trimethylsilylated α-cristobalite SiO2(101) (2.4 OSiMe3/nm², 2.4 OH/nm²), band of the O-H stretch of OH bonded to Si (one mode per cell) at the reacting site before the step O-H* + SiMe3(NMe2) → O-SiMe3* + HNMe2, cell area 1.6 nm² | r2SCAN+rVV10 (remark: one of several forms of this termination) | mean length of the stretching bonds 0.963 Å | Cartesian force constant between the bond's two atoms (along the bond) 49.6 eV/Å²
HfO2 in Pca21, Si on Hf's site next to a vacancy of Hf, charge -4, C1 symmetry, local vibrational mode: the 2nd highest of 3, mainly a stretch of O-Si | HSE06 at r2SCAN's lattice (remark: its lab check passed, but had no case like this) | harmonic wavenumber 879 cm-1